Simulation summary

PBE gives a sheet of GeTiO3 an E_vac − E_VBM of 5.69 eV. HSE06@PBE predicts that a two-dimensional structure of Bi2Br3I3 (uniaxially strained in-plane by +4.8%, normal to a shortest lattice vector) (remark: doubtful) has an E_vac − E_VBM of 7.31 eV. r2SCAN gives a two-dimensional structure of SnSSe (remark: doubtful) an E_vac − E_VBM of 6.30 eV. LAK gives a sheet of GaS an E_vac − E_VBM of 6.49 eV. LDA predicts that a sheet of Bi2SbAsSe3Te3 (remark: doubtful) has an E_vac − E_VBM of 5.68 eV. HSE06@PBE predicts that a sheet of Bi5SbSeTe8 has an E_vac − E_VBM of 5.52 eV. LDA gives a two-dimensional structure of HfZrSnSe6 (under an in-plane biaxial strain of +1.5%) an E_vac − E_VBM of 6.06 eV. LDA gives a sheet of BiSb3Te6 an E_vac − E_VBM of 5.38 eV. PW91 gives a two-dimensional structure of GeSb2SeTe3 (under an in-plane biaxial strain of -1.2%) (remark: doubtful) an E_vac − E_VBM of 4.84 eV. r2SCAN predicts that a two-dimensional structure of ScGeSbTe4 (remark: doubtful) has an E_vac − E_VBM of 4.88 eV. LDA gives a sheet of Mo2SeS3 (-1.6% biaxial strain in its plane) (remark: doubtful) an E_vac − E_VBM of 5.71 eV. PBE predicts that a sheet of CuI (+3% uniaxial strain in its plane, at right angles to a shortest lattice vector, other dimensions held) has an E_vac − E_VBM of 4.76 eV. r2SCAN gives a sheet of GeBi2Te4 (-1% uniaxial strain along a shortest lattice vector) (remark: doubtful) an E_vac − E_VBM of 4.73 eV. PBE gives a two-dimensional structure of thallium gallium telluride (TlGaTe2) (+1.5% in-plane uniaxial strain perpendicular to the shortest lattice vector, other dimensions fixed) (remark: doubtful) an E_vac − E_VBM of 4.73 eV. LDA gives a two-dimensional structure of GeSb2Se4 (uniaxially strained in-plane by -1%, normal to a shortest lattice vector) (remark: doubtful) an E_vac − E_VBM of 4.85 eV. r2SCAN gives a two-dimensional structure of GeBiSbTe4 (uniaxial ε = +0.75% along the shortest lattice translation) (remark: doubtful) an E_vac − E_VBM of 5.26 eV. LAK predicts that a two-dimensional structure of WMoTe4 has an E_vac − E_VBM of 4.75 eV. PBE gives a two-dimensional structure of BiSb3Se4Te2 (under an in-plane biaxial strain of +0.8%) an E_vac − E_VBM of 5.64 eV. LDA predicts that a sheet of PbBr2 has an E_vac − E_VBM of 7.02 eV. r2SCAN gives a two-dimensional structure of calcium iodide (CaI2) an E_vac − E_VBM of 7.00 eV. PBE gives a sheet of Sn3PbS2Se2 (+0.75% biaxial strain in its plane) (remark: doubtful) an E_vac − E_VBM of 4.48 eV. r2SCAN predicts that a two-dimensional structure of bismuth telluroiodide (BiTeI) (under an in-plane biaxial strain of +0.75%) (remark: doubtful) has an E_vac − E_VBM of 5.89 eV. WC gives a two-dimensional structure of BiVBr6 (uniaxial ε = +1% along the shortest lattice translation) an E_vac − E_VBM of 5.81 eV. HSE06 predicts that a two-dimensional structure of BiInBr6 (under an in-plane biaxial strain of +2.4%) has an E_vac − E_VBM of 7.85 eV. r²SCAN+D3(BJ) gives a two-dimensional structure of In3GaS4 (remark: doubtful) an E_vac − E_VBM of 6.68 eV. HSE06 gives a two-dimensional structure of cadmium iodide (CdI2) an E_vac − E_VBM of 6.96 eV. PW91 predicts that a sheet of GeO has an E_vac − E_VBM of 5.25 eV. PBE predicts that a two-dimensional structure of Bi2SeTe2 (uniaxially strained in-plane by -2%, normal to a shortest lattice vector) (remark: doubtful) has an E_vac − E_VBM of 5.86 eV. PBE+D3 gives a two-dimensional structure of SnP2S6 an E_vac − E_VBM of 6.33 eV. HSEsol gives a two-dimensional structure of Hf3SnS8 an E_vac − E_VBM of 7.20 eV. LAK gives a two-dimensional structure of indium monosulfide (InS) (at the lattice parameters of InSe) an E_vac − E_VBM of 6.37 eV. PBEsol predicts that a two-dimensional structure of germanium selenide (GeSe) has an E_vac − E_VBM of 4.28 eV.